DFT results

RS-DDH run on Si (P21/m) finished: calculated widest gap near the Fermi level = 1.264 eV, calculated gap between filled and empty levels = 1.264 eV; vs measured: Si (cubic, Fd-3m): band gap 1.12 eV (298 K)
BEEF-vdW run on MoSTe (P6̄m2, No. 187), tellurium-site bromine, 1 out of 8 (remark: doubtful: this method may have relaxed the cell to another structure than the given one) finished: net spin moment of the cell = 0.321 μB, largest spin moment on one atom = 0.069 μB
SevenNet-0 (machine-learned potential) run on cubic Gd₂O₃, oxygen-site phosphorus, 1 out of 24 finished: substitution energy = 6.3 eV
WC run on Cd₃Zn₃S₄Te₂ (Cm, No. 8), neutral zinc-on-cadmium antisite (site 3 of 3), 36-site supercell, all Δμ = 0 relative to the elemental phases (remark: doubtful: it includes the strain energy of another functional's geometry) finished: formation energy = -0.1 eV
HSE06 run on VW(110) surface (P4/nmm, No. 129), 8.7 Å slab finished: work function = 5.0 eV
PBEsol run on CdPo(110) surface (F4̄3m, No. 216), 7.1 Å slab finished: ionization energy = 4.9 eV
LDA run on Ti₂Ni (Fd3̄m, No. 227), nickel-site iridium, 1 out of 8 finished: density of states within about 0.4 eV of the Fermi level = 1.399 states/eV per atom
HSE06 run on TiMnGaC (P6₃mc, No. 186) finished: density of states within about 0.2 eV of the Fermi level = 0.413 states/eV per atom, spin polarisation near the Fermi level = 43.98 %, largest spin moment on one atom = 2.666 μB
r²SCAN run on Ba₂Sr₂Cu (P4/mmm, No. 123), neutral strontium interstitial, 30-site supercell, all Δμ = 0 relative to the elemental phases (remark: doubtful: the cell, or its vacuum, may be too small for this result) finished: formation energy = 0.8 eV
LDA run on InFeB2O6 (R-3), Pb substituting for In, 1 in 4 (remark: not the ground state; doubtful: it includes the strain energy of another functional's geometry) finished: substitution energy = 2.3 eV
HSE03+SOC run on Zr3Nb3Sn2Pb (P-62m) finished: calculated band gap = 0.0 eV
r2SCAN+SOC run on Ti₄Ru(112̄0) surface (R3̄m, No. 166), 4.4 Å slab (remark: doubtful: it includes the strain energy of another functional's geometry) finished: surface energy = 2.2 J/m2